LAK on r²SCAN geometries run on In-Ga-O in the amorphous phase (In:Ga at. ratio 1:5), O atom (bonded to 1 In and 2 Ga at 1.84 to 2.10 Å), quenched sample no. 6, free of defects (remark: such values missed their lab check; a learned potential made the glass) finished: quadrupole coupling C_Q of ¹⁷O = 4.73 MHz
HSE06 on r²SCAN geometries run on low-density amorphous InGaZnO4 (5.53 g/cm³), O atom (bonded to 3 In and 1 Zn; 3.21 Å from the defect) at an O vacancy with one H 3.2 Å away (charge -1; as H on metal; the missing O was bonded to 3 In and 1 Ga; the metals nearest to the vacant site are Zn at 1.4 Å, In at 1.8 Å, In at 2.3 Å, Ga at 3.0 Å and Ga at 3.5 Å) (remark: such values missed their lab check; a learned potential made the glass; metals trap two of the electrons, and in HSE06 such forms are almost never as stable as charge +1; includes a lasting rearrangement of the glass) finished: quadrupole coupling C_Q of ¹⁷O = -1.85 MHz
r²SCAN run on amorphous In-Ga oxide (In:Ga = 3:1), O atom (bonded to 2 In and 1 Ga; to 3 In and 1 Ga without the defect; 3.02 Å from the defect) at an O vacancy holding one H (charge +1; as H on metal; the missing O was bonded to 4 In; nearest metals In at 1.9 Å, In at 2.3 Å, In at 2.6 Å, In at 2.8 Å and In at 3.3 Å) (remark: such values missed their lab check; a learned potential made the glass) finished: quadrupole coupling C_Q of ¹⁷O = -4.15 MHz, field-gradient asymmetry η = 0.38
LAK on r²SCAN geometries run on amorphous In-Ga-Zn oxide (In:Ga:Zn = 2:1:3), O atom (bonded to 1 In and 3 Zn; 2.57 Å from the defect) at two interstitial H from a split H2 (charge 0; as one H on metal and a hydroxyl; the metals nearest to either H are Zn at 1.7 Å, Zn at 1.8 Å, Zn at 2.2 Å, In at 2.6 Å and In at 2.8 Å) (remark: such values missed their lab check; a learned potential made the glass) finished: quadrupole coupling C_Q of ¹⁷O = -2.00 MHz
HSE06 on r²SCAN geometries run on amorphous In-Ga oxide (In:Ga = 1:2), O atom (bonded to 2 In and 1 Ga; to 1 In and 2 Ga without the defect; 2.57 Å from the defect) at an O vacancy holding one H (charge -1; as H on metal; the missing O was bonded to 3 Ga; nearest metals Ga at 1.9 Å, Ga at 2.2 Å, Ga at 2.5 Å, Ga at 2.5 Å and Ga at 2.9 Å) (remark: such values missed their lab check; a learned potential made the glass; metals trap two of the electrons, and in HSE06 such forms are almost never as stable as charge +1; includes a lasting rearrangement of the glass; the sign means little, as η is near 1) finished: quadrupole coupling C_Q of ¹⁷O = 3.54 MHz
HSE06 on r²SCAN geometries run on Ga-Zn-O in the amorphous phase (Ga:Zn at. ratio 2:1), O atom (bonded to 1 Ga and 2 Zn; 3.21 Å from the defect) at interstitial H (charge -1; as a hydroxyl; nearest metals Zn at 2.3 Å, Ga at 2.4 Å, Ga at 2.5 Å, Ga at 2.7 Å and Ga at 2.8 Å) (remark: such values missed their lab check; a learned potential made the glass; metals trap two of the electrons; includes a lasting rearrangement of the glass) finished: quadrupole coupling C_Q of ¹⁷O = 4.57 MHz
LAK on r²SCAN geometries run on amorphous In-Ga-Zn-O (In:Ga:Zn = 2:3:1), O atom (bonded to 3 Ga; to 1 In and 3 Ga without the defect; 3.18 Å from the defect) at an O vacancy (charge +2; the missing O was bonded to 1 In and 2 Ga; nearest metals Ga at 2.3 Å, Ga at 2.4 Å, In at 2.6 Å, Zn at 2.8 Å and Ga at 3.1 Å) (remark: such values missed their lab check; a learned potential made the glass; includes a lasting rearrangement of the glass) finished: quadrupole coupling C_Q of ¹⁷O = 3.87 MHz
HSE06 on r²SCAN geometries run on amorphous Ga-Zn oxide (Ga:Zn = 1:1), O atom (neighbours Ga at 1.82 Å (which has 4 O), Ga at 1.84 Å (4 O), Zn at 2.08 Å (4 O); 2.6 Å from the defect) at an O vacancy with one H 2.5 Å away (charge -1; as H on metal; the missing O was bonded to 1 Ga and 2 Zn; the metals nearest to the vacant site are Ga at 1.6 Å, Zn at 1.7 Å, Zn at 2.2 Å, Ga at 2.9 Å and Ga at 3.3 Å) (remark: such values missed their lab check; a learned potential made the glass; metals trap two of the electrons) finished: quadrupole coupling C_Q of ¹⁷O = 5.88 MHz, field-gradient asymmetry η = 0.15
LAK on r²SCAN geometries run on amorphous In-Ga-Zn-O (In:Ga:Zn = 3:1:1), O atom (bonded to 2 In and 1 Zn; 3.91 Å from the defect) at an O vacancy with one H 3.9 Å away (charge +1; as H on metal; the missing O was bonded to 1 In and 3 Zn; the metals nearest to the vacant site are Zn at 2.0 Å, Zn at 2.1 Å, Zn at 2.4 Å, In at 2.5 Å and In at 3.0 Å) (remark: such values missed their lab check; a learned potential made the glass) finished: quadrupole coupling C_Q of ¹⁷O = 4.32 MHz
r²SCAN with semicore states run on amorphous In-Ga-Zn oxide (In:Ga:Zn = 3:2:1), O atom (bonded to 1 In, 1 Ga and 2 Zn at 1.90 to 2.24 Å), defect-free, quenched sample 4 (remark: such values missed their lab check; a learned potential made the glass) finished: quadrupole coupling C_Q of ¹⁷O = 2.48 MHz
LAK on r²SCAN geometries run on In-Ga-O in the amorphous phase (In:Ga at. ratio 1:1), O atom (bonded to 3 In and 1 Ga; 3.43 Å from the defect) at interstitial H (charge +1; as a hydroxyl; nearest metals In at 2.7 Å, In at 2.7 Å, In at 2.8 Å, Ga at 3.0 Å and Ga at 3.4 Å) (remark: such values missed their lab check; a learned potential made the glass; the sign means little, as η is near 1) finished: quadrupole coupling C_Q of ¹⁷O = -2.55 MHz
LAK on r²SCAN geometries run on In-Zn-O in the amorphous phase (In:Zn at. ratio 2:1), O atom (bonded to 1 In and 3 Zn; 3.19 Å from the defect) at interstitial H (charge -1; as a hydroxyl; nearest metals In at 2.4 Å, In at 2.6 Å, Zn at 2.7 Å, Zn at 2.7 Å and In at 2.8 Å) (remark: such values missed their lab check; a learned potential made the glass; it may ionize in a larger cell; metals trap two of the electrons, and in HSE06 such forms are almost never as stable as charge +1) finished: quadrupole coupling C_Q of ¹⁷O = 1.36 MHz
r²SCAN run on amorphous In-Zn oxide (In:Zn = 1:2), O atom (neighbours Zn at 1.97 Å (which has 4 O), Zn at 1.97 Å (5 O), In at 2.16 Å (5 O), In at 2.21 Å (5 O); 3.61 Å from the defect) at an O vacancy (charge +2; the missing O was bonded to 2 In and 2 Zn; nearest metals Zn at 2.1 Å, Zn at 2.3 Å, In at 2.4 Å, In at 2.4 Å and Zn at 2.8 Å) (remark: such values missed their lab check; a learned potential made the glass; includes a lasting rearrangement of the glass) finished: quadrupole coupling C_Q of ¹⁷O = 1.87 MHz, field-gradient asymmetry η = 0.64
r²SCAN with semicore states run on amorphous Ga-Zn oxide (Ga:Zn = 5:1), O atom (bonded to 2 Ga and 1 Zn at 1.80 to 2.10 Å), defect-free, quenched sample 7 (remark: such values missed their lab check; a learned potential made the glass) finished: quadrupole coupling C_Q of ¹⁷O = 5.19 MHz
LAK on r²SCAN geometries run on amorphous Ga2O3, O atom (bonded to 3 Ga; 2.79 Å from the defect) at an O vacancy (charge +2; the missing O was bonded to 3 Ga; nearest metals Ga at 1.9 Å, Ga at 2.2 Å, Ga at 2.9 Å, Ga at 3.0 Å and Ga at 3.2 Å) (remark: such values missed their lab check; a learned potential made the glass; includes a lasting rearrangement of the glass) finished: quadrupole coupling C_Q of ¹⁷O = 4.90 MHz
LAK on r²SCAN geometries run on amorphous In-Ga-Zn-O (In:Ga:Zn = 1:4:1), O atom (bonded to 1 In and 2 Ga; 3.12 Å from the defect) at an O vacancy (charge 0; the missing O was bonded to 2 Ga; nearest metals Ga at 1.7 Å, Ga at 1.7 Å, Zn at 2.7 Å, Ga at 2.9 Å and Zn at 3.1 Å) (remark: such values missed their lab check; a learned potential made the glass) finished: quadrupole coupling C_Q of ¹⁷O = 5.09 MHz
r²SCAN with semicore states run on Ga-Zn-O in the amorphous phase (Ga:Zn at. ratio 1:2), O atom (bonded to 1 Ga and 3 Zn at 1.88 to 2.05 Å), quenched sample no. 4, free of defects (remark: such values missed their lab check; a learned potential made the glass) finished: quadrupole coupling C_Q of ¹⁷O = 1.80 MHz
LAK on r²SCAN geometries run on amorphous In-Ga-Zn oxide (In:Ga:Zn = 1:3:6), O atom (bonded to 1 Ga and 2 Zn at 1.87 to 1.96 Å), defect-free, quenched sample 7 (remark: such values missed their lab check; a learned potential made the glass) finished: quadrupole coupling C_Q of ¹⁷O = 4.66 MHz
r²SCAN run on amorphous In-Ga-Zn-O (In:Ga:Zn = 5:1:6), O atom (bonded to 1 In, 1 Ga and 2 Zn; 2.68 Å from the defect) at an O vacancy holding one H (charge -1; as H on metal; the missing O was bonded to 2 In and 2 Zn; nearest metals Zn at 1.8 Å, In at 1.9 Å, In at 1.9 Å, Zn at 2.5 Å and Zn at 3.1 Å) (remark: such values missed their lab check; a learned potential made the glass; the structure isn't a minimum in HSE06; metals trap two of the electrons, and in HSE06 such forms are almost never as stable as charge +1) finished: quadrupole coupling C_Q of ¹⁷O = 2.21 MHz, field-gradient asymmetry η = 0.23
r²SCAN with semicore states run on In-Ga-O in the amorphous phase (In:Ga at. ratio 2:1), O atom (bonded to 2 In and 2 Ga at 1.98 to 2.27 Å), quenched sample no. 6, free of defects (remark: such values missed their lab check; a learned potential made the glass) finished: quadrupole coupling C_Q of ¹⁷O = 1.95 MHz
r²SCAN run on amorphous In-Ga-Zn-O (In:Ga:Zn = 4:1:1), O atom (neighbours Zn at 1.91 Å (which has 4 O), In at 2.06 Å (5 O), In at 2.19 Å (4 O); 3.68 Å from the defect) at an O vacancy holding one H (charge -1; as H on metal; the missing O was bonded to 3 In and 1 Zn; nearest metals In at 1.9 Å, Zn at 2.2 Å, In at 2.3 Å, In at 2.5 Å and Ga at 3.2 Å) (remark: such values missed their lab check; a learned potential made the glass; it may ionize in a larger cell; metals trap two of the electrons, and in HSE06 such forms are almost never as stable as charge +1) finished: quadrupole coupling C_Q of ¹⁷O = 4.45 MHz, field-gradient asymmetry η = 0.48